{"compound": "CdNaO2Rb", "system": "slab model of the (001) surface, film thickness ~7 Å, plane indexed on the ordered lattice, K replacing the outermost Rb atoms", "method": "DFT-LDA", "ionization energy [eV]": 4.18}